DFT results

Q: What does r2SCAN+rVV10//rev-vdW-DF2 give for CoCl on Al/Co-terminated CoAl(110) with 6.6 preadsorbed H atoms/nm² (0.91 nm² cell) (remark: the same calculation in rev-vdW-DF2 missed its lab check on clean surfaces; the energy of spin polarization is rev-vdW-DF2's; the program warned about an electronic state; the slab's lower magnetic state isn't used)?
A: The ΔΔE_ads vs. clean surface (positive = weaker binding) is 0.12 eV.

Task: estimate the rev-vdW-DF2 result for the elementary step SiH3N(CH3)2* → SiH2N(CH3)2* + H* on the Si termination of TaSi2(10-12) at 17.7 nm⁻² Ta precoverage (1.53 nm² cell) (remark: the layer has a lower arrangement that the search missed).
Answer: length of the breaking Si-H bond in the transition state 2.09 Å, transition-state imaginary-mode wavenumber with immobile slab atoms, sign dropped 393 cm⁻¹, total net Bader charge of the adsorbed species in the TS geometry -1.08 e and zero-point energy correction to the forward activation energy -0.06 eV

Q: What does r²SCAN give for the bcc Mo Σ13 (431)[-111] symmetric tilt grain boundary containing In (one solute atom per 1.01 nm²) (remark: only its sign was checked against measurements)?
A: The Δ(2γ_int) per solute atom in the Rice-Wang model, solute at its most stable site on either fracture surface (negative = embrittling) is -1.67 eV and the change in work of separation per unit area (solute at its most stable site on either fracture surface) is -0.26 J/m².

Task: estimate the RPBE//r2SCAN+rVV10 result for the reaction O(surface) + 2 HCl(g) → 2 Cl(surface) + H2O(g) on initially clean, siloxane-terminated α-quartz SiO2(0001) with 2.8 O/nm² replaced by Cl (2 Cl per O) (1.44 nm² cell) (remark: not checked against measurements; a rebuilt layer, which a real surface needn't reach).
Answer: mean reaction energy between zero coverage and this coverage -0.33 eV and average reaction energy from 1.4 per nm² to this coverage -0.48 eV

Q: What does HSE06 on r2SCAN geometries give for an In atom (bonded to 6 O at 2.10 to 2.29 Å) in a-InGaO (In:Ga = 2:1) (defect-free, quenched sample 8) (remark: such values missed their lab check, which had only other elements; a learned potential made the glass)?
A: The C_Q(¹¹⁵In) is 176 MHz.

Q: What does r²SCAN give for a Zn atom (bonded to 4 O; 3.30 Å from the defect) at interstitial H (charge +1; as a hydroxyl; nearest metals Ga at 2.3 Å, Ga at 2.6 Å, In at 2.7 Å, Ga at 2.8 Å and In at 3.0 Å) in amorphous multicomponent oxide with In, Ga and Zn cations in a mole ratio of 1:2:1 (remark: such values missed their lab check; a learned potential made the glass)?
A: The ⁶⁷Zn quadrupolar coupling constant C_Q is -11.9 MHz and the quadrupolar asymmetry is 0.28.

Task: estimate the HSE result for an Y-for-Ti substitution neighboring a F-for-O substitution in anatase titanium(IV) oxide (#141) (charge +1, spin 1/2, about C2v symmetry, nucleus: O with 2 Ti at 2.13 to 2.14 Å and 1 Y at 2.33 Å, with the most spin) (remark: a lower, rearranged state exists).
Answer: ¹⁷O hyperfine coupling (Axx + Ayy + Azz)/3 -48.8 MHz, ¹⁷O dipolar hyperfine coupling T (A∥ = a_iso + 2T) -130 MHz, electric quadrupole interaction constant eQV_zz/h of O-17 -14.7 MHz, η_EFG 0.29, net spin within the atom's Voronoi cell 0.897 electrons and s-projected spin magnetization within the atom's PAW sphere 0.013 electrons

Q: What does r²SCAN give for Co_i in amorphous MgSiO3 (charge +2, mean over cells' lowest sites) (remark: this method missed its lab check; a learned potential made the glass)?
A: The nearest-neighbor distance of Co is 1.97 Å.